| compound | space group | case | theory | remark | result |
|---|---|---|---|---|---|
| Ge (germanium) | #227 | B dopant at an Ge lattice site, 1/2⟨110⟩{001} Lomer edge dislocation,, Burgers vector 1/2⟨110⟩, line along ⟨110⟩, glide plane (001), core structure: 5/7 ring, one defect per 16.1 Å of line | HSE06 on r2SCAN geometries | the same calculation in r2SCAN missed its lab check in Si; an electronic state is unsure; the crystal between the cell's cores is strongly sheared | binding energy to the dislocation (positive if they attract, Fermi level 0.05 eV above the valence band) 0.76 eV; binding energy to the dislocation (positive if they attract, Fermi level 0.14 eV above the valence band) 0.76 eV |
| zinc-blende SiGe | - | interstitial Co, ordered alloy, total magnetic moment 2 μB for q = +1 and 3 μB for q = 0 | r²SCAN | this method missed its lab check | transition level above valence band (+1/0) 0.68 eV; transition level below conduction band (+1/0) 0.10 eV |
| β-Si3N4 | P63/m | P on Si's site next to P on Si's site, charge -2, atom: P with 4 N at 1.53 to 1.71 Å, part of the defect | r2SCAN ΔSCF | such values missed their lab check, which had only other elements | core-level P 2p binding-energy shift (relative to P on Si's site at charge +1) -2.29 eV; initial-state part of the P 2p shift (relative to P on Si's site at charge +1) -2.31 eV; final-state (screening) part of the P 2p shift (relative to P on Si's site at charge +1) 0.02 eV |
| wurtzite zinc(II) oxide | - | interstitial Au | DD-RSH-CAM | a lower state may be missing; a charge may not be stable; this method missed its lab check on levels | emission width at 300 K (electron capture at charge +2) 0.59 eV |
| hydrogen segregated at the Mo(110)∥Si-terminated 3C-SiC(111) coincidence interface | - | A = 0.84 nm² per solute, coincidence lattice of 6:5 surface meshes, azimuthal rotation 19.5°, SiC strained by 2.3% and 0.2% | r²SCAN | not checked against measurements; an idealized interface, with no sites tried inside the SiC; includes a transfer of charge that parted faces wouldn't have | free-surface segregation energy from an interstitial site in bulk Mo (negative if bound) (solute on the SiC fracture surface) -2.14 eV |
| aqueous acid attack by H₃O⁺ on cluster-modeled SiO₂ (SiF₃-OSi(OH)₃) with hydrolytic Si-O bond rupture | - | extra explicit waters: 3, etchant: 1 M, mechanism: associative | PBE0-D3(BJ)/SMD//B3LYP-D4 | this method missed its lab check; the change with temperature is unreliable; probably too high, as the hydronium must stay beside the bond | log10 of the Eyring rate per bond in s⁻¹ (80 °C, 1 mol/L of etchant) 1.0; log10 of the Eyring rate per bond in s⁻¹ (160 °C, 1 mol/L of etchant) 1.2 |
| wurtzite AlN with Zn on 8.33% of the cation sites and Si on 8.33% of the cation sites | - | (0001) film at -1% biaxial strain, one quasi-random Al40Zn4Si4N48 cell | r²SCAN | not checked against measurements | lattice constant a 3.074 Å; lattice constant c 5.022 Å |
| pristine Ag(111) | - | ordered monolayer of the thiol C6H6S (R-SH → RS* + ½ H2, R = phenyl), coverage 3.47 molecules nm⁻², 1 per surface cell | rev-vdW-DF2 | this kind of calculation missed its lab check; without the metal adatoms that real thiolates bind; such tilts were far too large | tilt of the tails from the surface normal 45 degrees |
| interstitial fluorine just below the silicon-terminated (111) surface of CoSi₂ | - | 5 F adatoms per cell (10.1 nm⁻²), the most weakly bound one moved to its preferred site between 2.58 and 5.16 Å deep while the rest remain adsorbed | r2SCAN+rVV10 on rescaled rev-vdW-DF2 geometries | the same calculation in rev-vdW-DF2 missed its lab check on pure metals; the thin clean slab is slightly more stable with its upper planes slid | energy relative to F on the surface 3.64 eV |
| rock salt AlN with Zn on 12.5% of the cation sites and Si on 12.5% of the cation sites | - | stress-free, one quasi-random Al36Zn6Si6N48 cell | HSE06 on r2SCAN+rVV10 geometries | this method missed its lab check | theoretical band gap (counting any defect levels) 4.28 eV |
| Si dopant on the Hf site at the 180° (010) domain wall in orthorhombic Pca2_1 HfO₂ | - | with the tetragonal pattern reversed and the polar layers in register, which is locally Pbca, at +1% biaxial strain across the polar axis, charge 0, defect at (0, 0, 0) of the non-polar parent's cell, one defect per 53 Å² of wall, wall moving with oxygen crossing the cation plane | r2SCAN+rVV10 | not checked against measurements | barrier for the same area of wall without the defect 0.860 eV |
| O on As's site with added H near the interface of Al2O3 on As-terminated In0.5Ga0.5As(001) | - | 4.4 Å inside the In₀.₅Ga₀.₅As from interface 1, where its top As-terminated (001) surface meets Al₂O₃ | HSE06 | one site in one model; this method missed its lab check | isotropic Ga-69 hyperfine coupling of the atom with the most spin (charge state +1) 1750.0 MHz |
| amorphous In-Ga-Zn oxide (In:Ga:Zn = 1:3:2) | - | Ga atom (bonded to 4 O at 1.82 to 1.90 Å) (the lower in coupling of 2 such), defect-free, quenched sample 1 | r²SCAN | such values missed their lab check; a learned potential made the glass | quadrupole coupling C_Q of ⁷¹Ga -15.8 MHz; field-gradient asymmetry η 0.52 |
| one Re atom on free-standing pristine hexagonal bilayer SiO2 | - | where it lands | r2SCAN+rVV10 | this method missed its lab check | distance from the sheet's mid-plane 4.98 Å |
| silicon dangling bond with two N neighbors and one O neighbor, near the interface between Si(001) and Si₄O₅N₂ | - | 1.9 Å into the amorphous Si4O5N2 from interface 1, total charge +1, reaction: Si-H + H on an anion → bare Si + H2 | HISS | one path at one site in one model; the bonds that change differ from those named; not checked against measurements | energy of the transition state relative to the neutral dangling bond alone, H2 in the gas and a hole at the valence edge of Si -0.15 eV; energy of the final state relative to the neutral dangling bond alone, H2 in the gas and a hole at the valence edge of Si -1.35 eV |
| InGaZnO₄ (indium gallium zinc oxide) | #10 | complex formed by an Al-on-Ga substitution and interstitial O, Ga and Zn ordered in rows, charge +2, atom: Al with 5 O at 1.77 to 1.99 Å, part of the defect | r²SCAN | - | Bader charge of Al (ground state) 2.50 e |
| elementary step AlH₃Br* + ScBr₂* → AlH₂Br* + ScHBr₂* on Al/Sc-terminated Al₃Sc(111) | - | - | RPBE//rev-vdW-DF2 | a lower minimum lies just before the saddle; further bonds break past the saddle | activation barrier from the separately adsorbed reactants 0.11 eV |
| hydroxyl-terminated α-Al₂O₃(0001) (15.3 μ-OH/nm²) | - | band of the O-H stretch of OH bonded to two Al (the higher in wavenumber of 2 such; 3 modes per cell) at the reacting site after the step O-H* + O-HfCl3* → (O)2HfCl2* + HCl (earlier: HfCl4 binds at O-H and loses Cl as HCl), 1.4 nm² surface cell | r2SCAN+rVV10 | not checked against measurements; the product may have lower forms | infrared intensity (per cell, field normal to the surface) 44 km/mol |
| amorphous InGaZnO_x (In/Ga/Zn molar ratio 4/1/1) | - | O atom (neighbours In at 2.08 Å (which has 5 O), In at 2.16 Å (6 O), In at 2.17 Å (6 O), In at 2.50 Å (6 O)), no defects, quench #2 | LAK ΔSCF on r2SCAN geometries | not checked against measurements; a learned potential made the glass | core-level O 1s binding-energy shift (relative to its element's mean in the defect-free film) -0.34 eV |
| reaction Al(C2H5)2(Cp)* → Al(C2H5)(Cp)* + C2H5* on Al-terminated γ-TiAl(110) | - | - | r2SCAN+rVV10//rev-vdW-DF2 | the same calculation in rev-vdW-DF2 missed its lab check; no saddle was found on the path; the slab's lower magnetic state isn't used | energy of the proposed path's top above the adsorbed reactant 0.01 eV; energy of the proposed path's top relative to the gas-phase reactant -1.30 eV |
| CH₃CH(C)NC(CH₃)NCH(CH)CH₃* → CH₃CH(CH)NC(CH₃)N* + CH₃CHC* on Co(0001) | - | - | rev-vdW-DF2 | - | C-N distance in the transition state (breaking bond) 2.01 Å; magnitude of the transition state's imaginary frequency (rigid slab) 360 cm-1; net Bader charge on the adsorbate in the transition state -1.60 e; zero-point correction to the forward barrier -0.11 eV |
| gaseous SbCl3(NH2Me) | - | - | PBE0-D3(BJ) | - | shortest Sb-Cl distance (centre to ligand) 2.361 Å; longest Sb-Cl distance (centre to ligand) 2.392 Å; Sb-N distance (centre to ligand) 2.594 Å; intrinsic atomic orbital charge on the central Sb 1.07 e; Bader charge on the central Sb 1.63 e |
| pristine Mo(110) | - | surface Mo atom (bonded to H and 10 Mo; level with the adsorbate-free surface's top heavy atom; one of 6 alike) beside reacted AsH3 (split into As (on Mo) and 3 × H (on Mo)), areal coverage of 0.89 per square nanometer | r2SCAN+rVV10 | other products may be lower | bond length Mo-H 1.91 Å; shortest bond length Mo-Mo 2.64 Å; longest bond length Mo-Mo 3.15 Å |
| gaseous Rh(C4H6)⁻ | - | singlet, anion of: (butadiene)rhodium | ωB97X-D3(BJ) | a ground state's spin is unsure | Hirshfeld charge on the Rh atom -0.12 e; Hirshfeld charge on the butadiene ligand -0.89 e |